* Si3Ge in the P-4m2 structure with 3.12% substitution of Ge by Te (3.8×10²⁰ cm⁻³), long-range-ordered alloy, regularly spaced neutral dopants, constrained to the pristine r2SCAN cell, no SO coupling: TASK on r²SCAN geometries (remark: not checked against measurements) EV(doped) − EV(undoped) with the host cores aligned -0.044 eV, valence-band-edge spectral weight after doping 99 %, Te share of the VB edge 1.1 %, change in CBM energy due to doping, with the host atom cores as reference -0.296 eV, CBM spectral weight 72 %, Te character of the CBM 10 %
* •N≡Ga2Al center near the Si3N4 interface with polar Al0.25Ga0.75N surfaces, 0.8 Å into the Al0.25Ga0.75N from interface 2, the N face, (000-1), of Al0.25Ga0.75N against Si3N4, total charge 0, reaction: N-H → bare N + H on a nearby anion: RPBE + transition-state theory with a kT/h prefactor (remark: one path at one site in one model; not checked against measurements) log10 of the ZPE-corrected forward rate constant in s⁻¹ at 125 °C -3.2, log10 of the ZPE-corrected forward rate constant in s⁻¹ at 400 °C 3.6, zero-point-corrected log10 of the reverse reaction rate in s⁻¹ at 125 °C 8.6, zero-point-corrected log10 of the reverse reaction rate in s⁻¹ at 400 °C 10.6
* W2N (space group I41/amd), Ru migration by the interstitial mechanism: DFT-r2SCAN Bader charge on Ru in the most stable configuration -0.82 e, magnetic moment of the ruthenium atom in the minimum-energy configuration 0 μB, relaxation volume in the lowest-energy state 21.9 Å³, minimum Ru-W distance in the ground state 2.30 Å, minimum Ru-N distance in the ground state 2.58 Å
* Si-N bond cleavage in SiF3-N(SiH3)2 (silicon nitride cluster model) by H2O2 in water, O-O bond of H2O2 retained, 3 additional explicit H₂O, etchant at 1 mol L⁻¹, associative reaction path: ωB97M-V/SMD//B3LYP-D4 (remark: this method missed its lab check) IM3 adduct electronic energy (vs. free reactants) -52.3 kJ/mol, electronic energy of the fourth transition state relative to the separated reactants (Si-O forms) -39.9 kJ/mol, electronic energy of INT4 (adduct) relative to the separated reactants -49.1 kJ/mol, electronic energy of the fifth transition state relative to the separated reactants (3 H transfers) -37.8 kJ/mol, relative electronic energy of adduct IM5 (separated reactants as zero) -62.7 kJ/mol, electronic energy of the sixth transition state relative to the separated reactants (Si-N breaks and H transfer) -33.3 kJ/mol
* adsorbed magnesium cluster of 3 atoms on clean monoclinic HfO2(-111), before reaction with the surface: rev-vdW-DF2 (remark: the same calculation in r2SCAN+rVV10 missed its lab check) relative energy of the upright or heaped isomer with respect to the flat-lying isomer 0.51 eV
* alpha-quartz SiO2 (space group P3221), Zr on Si's site next to interstitial Na, charge 0, spin 1/2, about C1 symmetry, nucleus: Si with 4 O at 1.58 to 1.63 Å, 3.32 Å from the atom with the most spin: DD-PBE0 on HSE06 geometries (remark: this charge is never the stable one; the isotropic part lacks core polarization) isotropic hyperfine constant a(²⁹Si) -9.71 MHz, ²⁹Si anisotropic HFCC A_aniso (A∥ = A_iso + 2A_aniso) -0.74 MHz
* fluorite calcium fluoride, substitutional C on the F site (C_F), μi = μi(pure element) for every species: DFT-HSE06 (remark: not checked against measurements) charge-state -2 formation energy (EF at the VB maximum) 26.40 eV
* non-crystalline In-Ga oxide of metal composition In:Ga = 1:2, O atom (bonded to 3 In and 1 Ga at 2.00 to 2.32 Å), undefected host, quenched structure no. 7: r²SCAN with semicore states (remark: such values missed their lab check; a learned potential made the glass; the sign means little, as η is near 1) C_Q(¹⁷O) -1.88 MHz
* GaN(10-10), with one NH2 on each top Ga and one H on each top N, surface N atom (bonded to 3 Ga, and to Ga of the adsorbate; 1.7 Å below the adsorbate-free surface's top heavy atom) beside the adsorbed product of the step N-GaMe2* + NH3 → N-GaMe(NH2)* + CH4 (earlier: GaMe3 binds at N-H and loses Me as CH4), coverage 1.01 per nm²: r²SCAN ΔSCF on r²SCAN+rVV10 geometries (remark: its lab check passed, but had no case like this; the product may have lower forms) N 1s BE (vs. E_vac of the adsorbate-free surface, one-point calibration to experiment) 401.12 eV, ΔEB(N 1s) relative to the substrate line 0.05 eV, initial-state term of ΔEB(N 1s) relative to the substrate line -0.05 eV, relaxation contribution to the N 1s chemical shift with respect to the substrate peak 0.10 eV
* non-crystalline In-Ga oxide of metal composition In:Ga = 3:1, In atom (bonded to 6 O; 3.21 Å from the defect) at an O vacancy (charge +2; the missing O was bonded to 2 In and 1 Ga; nearest metals Ga at 2.1 Å, In at 2.5 Å, In at 2.7 Å, In at 3.1 Å and In at 3.2 Å): DFT-r2SCAN (remark: not checked against measurements; a learned potential made the glass; without the cell's charged background, about 0.2 eV higher per unit of positive charge; with the core hole its sign may differ) initial-state In 1s core-level shift (CLS) from the mean In binding energy in the defect-free film 0.14 eV, defect-induced initial-state shift in the In 1s binding energy of the same atom 0.27 eV
* Ge(111), with one H on each top Ge atom, etch step (*Ge)GeHF2 + H2O(g) → *GeH + GeHF2(OH)(g) (H2O breaking the last Ge-Ge back bond), 1.25 nm² cell: r²SCAN+rVV10 (remark: its k-points omit Γ, so the gap may be too wide) slab valence band maximum (VBM) including surface states, relative to vacuum, before reaction -5.08 eV, pre-reaction lowest unoccupied energy level of the slab with respect to vacuum -3.60 eV, top of the slab's occupied states relative to vacuum at the end of the step, with any evolved gas removed -4.69 eV
* clean Al(111) + 14.5 Cl/nm², recoil ejection of Cl from the surface, topmost Cl, bonded to 1 surface Al atom, initial velocity along the outward normal, 0.83 nm² supercell, T = 0 K: DFT-r2SCAN Cl–Al bond length to the surface before the recoil 2.08 Å, initial Bader charge of the Cl recoil atom -0.80 e, average QTAIM charge of the Al atoms directly bonded to it before the impulse 2.37 e
* Ru (space group P63/mmc), free-standing 1.17 nm thick (10-10) film, 10 atomic layers, both faces Ru-terminated and cut 0.78 Å above the next layer, with 8.7 H atoms/nm² adsorbed in an ordered layer on the top face: PBEsol on rescaled r²SCAN geometries (remark: functionals differ widely on its moments) DOS(EF) normalised by the number of atoms in the conductor 1.11 states/(eV atom)
* attack of H2O2 on the oxidized titanium nitride surface model TiF3-NH2 in water that cleaves Ti–N and leaves O–O intact, 3 additional explicit H₂O, etchant at 1 mol L⁻¹, path starting with binding of the new group at the metal center: PBE0-D3(BJ)/SMD//B3LYP-D4 (remark: this method missed its lab check; no saddle was found, so a constrained structure stands in for it; includes the metal's uptake of water; the metal may hold too few waters) Gibbs free energy change at 25 °C from the separated reactants to transition state 1 (Ti-O bond-forming step) -69.9 kJ/mol
* the reaction Rh(acac)3* → Rh(CH3C(O)CHC(CH2)O)(acac)2* + H* on Rh(211) precovered with 5.6 NH per nm², 1.78 nm² cell, acac: acetylacetonate: r²SCAN+rVV10//rev-vdW-DF2 (remark: the same calculation in rev-vdW-DF2 missed its lab check on clean surfaces' barriers; any barrier to entering the layer is left out; the slab's lower magnetic state isn't used) Ea,app (from the gas-phase reactant) -1.10 eV
* interstitial O near the interface of SiO2 with the polar 4H-SiC faces, (0001) and (000-1), 2.2 Å into the 4H-SiC from interface 2, the C face, (000-1), of 4H-SiC against SiO2, bonded to 3 Si at charge +2, bonded to 1 C + 2 Si at charge -2: DFT-HSE06 (remark: one site in one model; involves a charge that breaks a bond of the interface's own) net spin polarization N↑ − N↓ in charge state -1 1 μB, minimum bond length at the O atom (O–C bond), charge state -1 1.399 Å, intrinsic atomic orbital (IAO) partial charge of O in charge state -1 -0.69 e, Hirshfeld spin moment of the C atom carrying the most spin, charge state -1 0.58 μB
* AlN(10-10), otherwise clean, reaction NH3(g) + C2H5* → NH2* + C2H6(g) (exchange with a surface group; the molecule's H atom bonds to the surface group's C atom, and the rest of the molecule stays on the surface) at a surface Al atom, a neighbouring N is H-terminated, 1.23 nm² supercell: RPBE//r²SCAN+rVV10 (remark: not checked against measurements) pre-reaction adsorption energy (negative = energetically favorable) -1.41 eV, reaction energy from separated reactants to separated products -1.32 eV, reaction energy from isolated reactants to adsorbed products (before desorption) -1.17 eV, gaseous product desorption energy -0.16 eV
* silicon carbide (SiC) (space group F-43m), under hydrostatic tension: DFT-r2SCAN (remark: on a coarse k-mesh that may miss the band edges) band gap at the r2SCAN maximum stress 1.60 eV
* sublimation Hf2(C7H17N2O)2(OEt)6(s) → Hf2(C7H17N2O)2(OEt)6(g) (C7H17N2O has SMILES CN(C)CC([O-])CN(C)C), hypothetical molecular solid isotypic with the titanium analogue, ordered approximant of a disordered crystal, P-1, Z(primitive) = 2: r²SCAN-D4//rev-vdW-DF2 (remark: the same calculation in rev-vdW-DF2 missed its lab check on differences between like compounds) static-lattice sublimation energy 170.7 kJ/mol, sublimation enthalpy at 298 K, estimated as the static lattice energy magnitude minus 2RT 165.7 kJ/mol, D4 vdW part of the vibrationless sublimation energy 116.8 kJ/mol
* low-density non-crystalline InGaZnO4 (mass density 5.24 g/cm³), nearest metal to an H on metal at an O vacancy holding two H (charge 0): r²SCAN ΔSCF (remark: not checked against measurements; a learned potential made the glass; most sites include a lasting rearrangement of the glass) average Zn 2p binding energy shift for 6 sites occupied by Zn, with respect to the Zn average in the defect-free film 0.05 eV, Zn 2p BE shift vs. the defect-free film's Zn mean (lowest of 6 Zn sites) -0.29 eV, Zn 2p BE shift vs. the defect-free film's Zn mean (highest of 6 sites occupied by Zn) 0.67 eV, dispersion (1 s.d.) of zinc 2p core-level shifts among the 6 such sites occupied by zinc 0.33 eV
* Si3H8* → SiH3SiH2SiH2* + H* step on Co/Si-terminated CoSi(100) carrying 0.6 preadsorbed 1,4-diisopropyl-1,4-diazabutadiene (iPr-dad) ligands per nm², 1.56 nm² cell, iPr-dad: 1,4-diisopropyl-1,4-diazabutadiene: r²SCAN+rVV10//rev-vdW-DF2 (remark: the same calculation in rev-vdW-DF2 missed its lab check on clean surfaces' barriers; an adsorbed state may be short-lived; the slab's lower magnetic state isn't used) activation barrier for the back reaction starting from separately adsorbed products 1.16 eV
* dinickel silicide (Ni2Si) (space group Pnma), Ni interstitial (Ni_i): RPBE + transition-state theory with r²SCAN vibrations (remark: the same calculation in r2SCAN missed its lab check on diffusion in compounds) log10 of the defect diffusion coefficient along the c axis in cm²/s at 300 °C -4.0
* bare Cu2O (111) substrate, C atom (in C2H5; bonded to 2 H and C, and to O of the surface) of reacted ZnEt2 (split into C2H5Zn (on Cu and O) and C2H5O (with O from the slab, with no bond to the surface)), adsorbed at an areal density of 0.81/nm²: r²SCAN ΔSCF on r²SCAN+rVV10 geometries (remark: not checked against measurements; another termination may be more stable; the surface is metastable, as it has a lower form; includes a rearrangement of the slab; other products may be lower; less sure, as electrons probably drifted into a level that the hole pulls down) ΔBE(C 1s) relative to C bonded to 2 H, C and Zn in gaseous ZnEt2 1.85 eV, final-state (screening) part of the C 1s shift (relative to C bonded to 2 H, C and Zn in gaseous ZnEt2) -0.99 eV
* rutile SnO2 (space group P42/mnm), Mo on Sn's site, in its lowest form at each charge: DD-r²SCAN (remark: not checked against measurements) minimum principal component of the elastic dipole tensor, charge state +2, Fermi level at the valence band maximum (positive for expansion) -11.4 eV, P2 (principal elastic dipole components ordered P1 ≤ P2 ≤ P3, positive = expansive), q = +2, EF = E_VBM -7.1 eV, largest principal value of the elastic dipole tensor in charge state +2 with the Fermi level at the VBM (positive for lattice expansion) 0.0 eV
* baddeleyite (zirconium oxide), substitutional Si on the Zr site next to substitutional N on the O site (Si_Zr–N_O), lowest formation energy configuration for each q: DFT-HSE06 (remark: not checked against measurements) (+3/+2) triple donor level above the valence band 2.23 eV, pressure coefficient of the (+3/+2) charge transition level with respect to the valence band edge 28 meV/GPa, pressure coefficient of the depth of the (+3/+2) charge transition level below the conduction band edge -31 meV/GPa
* bare TiN(100), reaction GaMe3 → GaMe2* + Me* (dissociative adsorption), 1.16 nm² cell: r²SCAN+rVV10 (remark: its electronic state is in doubt; the saddle may be that of another motion) zero-point vibrational energy (ZPVE) correction to the barrier height, measured from the adsorbed state -0.06 eV, ZPE(TS) − ZPE(separated reactants) -0.04 eV
* bare Ir(111) surface, ordered monolayer of the amine C12H27N (R-NH2 → RNH2*, R = dodecyl), 5.24 molecules/nm², 1 per cell: rev-vdW-DF2 (remark: not checked against measurements; a thicker slab probably binds a little more strongly) energy of reaction per attached molecule starting from the unfunctionalised substrate and the gas (negative if downhill) -1.89 eV, SAM formation energy per area vs the unfunctionalized surface and gas-phase precursor (favorable when negative) -9.9 eV/nm²
* bare NiSi(010), in the setting Pnma, whose b is the shortest axis, Cl atom (in Cl4W; bonded to W, and to Si of the surface) of reacted WCl5 (split into Cl4W (on Ni and Si) and Cl (on Si)), coverage 0.89 per nm²: r²SCAN on r²SCAN+rVV10 geometries (remark: the thin slab distorts; the surface is metastable, as it has a lower form; other products may be lower) ground-state partial charge on Cl from Bader analysis -0.71 e, Bader atomic charge q(Cl) in the core-hole final state, hole charge counted -0.09 e, adsorbate Bader electron gain in the core-hole state (overstates charge transfer) 0.56
* non-crystalline In–Ga–Zn oxide with [In]:[Ga]:[Zn] = 2:3:1, O atom (bonded to 2 In, 1 Ga and 1 Zn; 3.43 Å from the defect) at an O vacancy holding two H (charge +2; as one H on metal and a hydroxyl; the missing O was bonded to 2 In and 1 Ga; nearest metals Ga at 1.8 Å, In at 2.1 Å, In at 2.5 Å, Ga at 2.9 Å and Zn at 3.1 Å): DFT-r2SCAN (remark: not checked against measurements; a learned potential made the glass; without the cell's charged background, about 0.2 eV higher per unit of positive charge; with the core hole its sign may differ) initial-state O 1s core-level shift (CLS) from the mean O binding energy in the defect-free film 0.43 eV, defect-induced initial-state shift in the O 1s binding energy of the same atom 0.02 eV
* an intermediate of the gas-phase ligand exchange MoO2F2 + Al(N(CH3)2)3 → MoO2(N(CH3)2)F + Al(N(CH3)2)2F, singlet, with both the old and the new bonds: r²SCAN-D4//ωB97X-D3(BJ) (remark: not checked against measurements) H − H(separated reactants) at 298 K -178.1 kJ/mol
* rutile-structured TiO2 with La-for-Ti and Cl-for-O substitutions (1 and 1, respectively, per 16-f.u. supercell), Cm symmetry, lowest in energy of the configurations tested, zero-stress cell, axes as in ideal rutile (a ≤ b), single domain at constant strain and 0 K: DFT-PBEsol (remark: the same calculation in r2SCAN+rVV10 missed its lab check; the rutile cell can't hold a distortion that may lower it; a very soft mode makes the permittivity uncertain along one axis; functionals disagree on whether it's polar; the cell is polar, so this may be a frozen ferroelectric's response; its symmetry isn't settled; undoped rutile TiO2 comes out much too soft) static relative permittivity εr (lowest principal value) 30.6, middle eigenvalue of ε_static 99.2, lower bound on the highest principal static permittivity 230
* Ag(110) with a single Ag adatom: r²SCAN+rVV10 (remark: this method missed its lab check on barriers) surface migration energy by the hopping mechanism, easiest direction 0.293 eV, second-lowest directional hopping barrier for surface diffusion 1.095 eV, exchange-mechanism migration barrier of the adatom at the surface 0.295 eV